Calculated properties

compound; symmetry; case; method; remark; result
Pb7Zr10; P-31m; -; BLYP; -; density of states within about 0.4 eV of the Fermi level 0.694 states/eV per atom
Pt6TiSi6; P6/mmm; 10 GPa; PBEsol; doubtful; density of states within about 0.4 eV of the Fermi level 0.522 states/eV per atom
Ti3WO8; C2/m; +2.25% (010) biaxial strain; PBE; -; "density of states within about 0.4 eV of the Fermi level 0.467 states/eV per atom; spin polarisation near the Fermi level 23.78 %; largest spin moment on one atom 0.362 μB; energy relative to the unstrained cell 11.54 meV/atom; mean in-plane stress, positive in tension 7.538 GPa"
Cu6MgO4; P63mc; -; r2SCAN; doubtful; density of states within about 0.4 eV of the Fermi level 0.162 states/eV per atom